Computed values

DFT-HSE06 gives K2NaAsBr2Cl4 in I4/mmm (remark: doubtful) a hole effective mass m_h* harmonically averaged over directions of 2.257 m_0.
DFT-PBEsol gives InB4AsSb4 in R3m a formation energy per atom of 0.3 eV per atom.